Simulation summary

When the MnCo$_4$Ga$_5$(110) surface (space group P4/mmm) (5.9 Å slab) is calculated with r2SCAN meta-GGA (remark: doubtful: the cell isn't fully relaxed), the density of states within about 0.2 eV of the Fermi level is 0.546 states/eV per atom, the spin polarisation near the Fermi level is -17.98 % and the largest spin moment on one atom is 4.119 μB.

When Gd$_2$TaNbO$_8$ (space group P2) is calculated with BEEF-vdW (remark: doubtful: it includes the strain energy of another functional's geometry), the energy of mixing from GdTaO4 and GdNbO4 in the P2/c structure is 0.376 meV/atom.

When the (110) surface of Ti3Ni5 (space group P4/mmm) (8.7 Å film) is calculated with HSE06 hybrid DFT, the work function is 4.14 eV.

We ran r2SCAN meta-GGA on lead incorporated on the niobium sublattice in A15 triniobium aluminide (1 out of 24) and found that its lattice constant a is 5.207 Å, its mean distance from the doped site to its 14 nearest neighbours is 3.107 Å and its change in volume per atom is 1.393 %.

When the (110) surface of ScHfIrPd (space group F-43m) (6.9 Å film) is calculated with r2SCAN meta-GGA, the surface energy is 1.55 J/m².

When VMo$_4$Ge$_3$ (space group I4/mcm) is calculated with r2SCAN meta-GGA, the formation energy is -0.20 eV per atom.

When nickel incorporated on the silver sublattice in AgInSe$_2$ (silver indium selenide) (space group R-3m) (1 out of 7) is calculated with HSE06 hybrid DFT (remark: doubtful: the moment doesn't fit the electron count, so bands are partly filled on this k-mesh), the theoretical gap between filled and empty levels is 0.000 eV, the net spin moment of the cell is 2 μB and the largest spin moment on one atom is 1.530 μB.

We ran HSE03 on the (100) surface of CoPd5 (space group Cmmm) (7.6 Å film) (remark: doubtful) and found that its spin polarisation near the Fermi level is -43.52 %.

We ran EAM (force field) on the (110) surface of Ti4TaFe5 (space group P4/mmm) (6.2 Å film) and found that its surface energy is 1.90 J/m².

When Ba$_3$AsPO$_2$Se$_6$ (space group P3m1) is calculated with MACE-MPA-0 (machine-learned potential), the volume is 29.2 Å³ per atom.

When silver incorporated on the mercury sublattice (10-fold site) in Ba$_3$Hg$_{10}$In (space group C2/m) (1 out of 20) is calculated with PET-OMAD-S (machine-learned potential), the substitution energy is 0.36 eV.

When the Ca$_2$Au$_6$Sb(10-10) surface (space group P-3m1) (5.5 Å slab) is calculated with GGA-PBEsol, the surface energy is 0.88 J/m².

We ran GGA-PBEsol on Co substituting for Au (Co_Au) (site 1 of 2) in KAuCl4 (space group P21/c, monoclinic) (1 out of 4) and found that its net spin moment of the cell is 2 μB and its largest spin moment on one atom is 1.612 μB.

We ran r2SCAN meta-GGA on NiBiSe (space group P213) and found that its formation energy is -0.25 eV per atom.

We ran TASK on ordered KScTe0.5Se0.5S (space group #8) and found that its hole mass (harmonic mean over directions) is 0.448 m_e.

We ran WC on Cd3STe2 (space group P3m1) and found that its theoretical band gap is 0.16 eV.

We ran PET-OMat-S (machine-learned potential) on iron incorporated on the nickel sublattice in Ir$_4$NiCuGa$_2$ (space group P4/mmm) (1 out of 4) and found that its substitution energy is -0.39 eV.

When a neutral vacancy on the nitrogen sublattice (site 1 of 7) in Sc$_4$In$_2$AlN$_7$ (space group Imm2) (28-atom supercell, elemental reference states) is calculated with MACE-MPA-0 (machine-learned potential), the formation energy is 2.57 eV.

We ran MACE-MPA-0 (machine-learned potential) on Pd3CuGa2 (space group Ibam) and found that its volume is 15.2 Å³ per atom.

When Hf$_6$NiSe$_2$ (space group P-62m) is calculated with GGA-PBEsol, the elastic constant C33 is 214.8 GPa, the elastic constant C44 is 82.18 GPa, the Poisson's ratio (Hill average) is 0.286, the longitudinal speed of sound in a polycrystal is 4.261 km/s, the transverse speed of sound in a polycrystal is 2.331 km/s and the elastic Debye temperature is 294.0 K.

When the Ti$_5$AlSb$_2$(101) surface (space group I4/mcm) (9.2 Å slab) is calculated with r2SCAN meta-GGA, the surface energy is 1.67 J/m².

When KAgInCl$_6$ (space group C2) is calculated with PET-OMAD-S (machine-learned potential), the volume is 28.7 Å³ per atom.

We ran HSE06 hybrid DFT on the (001) surface of Au5Ag6Zn (space group Immm) (12.0 Å film) and found that its density of states within about 0.2 eV of the Fermi level is 0.210 states/eV per atom.

When BaSr2Lu4O9 (space group R3) is calculated with GGA-PBEsol, the hole mass (harmonic mean over directions) is 1.128 m_e and the energy of mixing from Ba3Lu4O9 and Sr3Lu4O9 in the R3 structure is -9.872 meV/atom.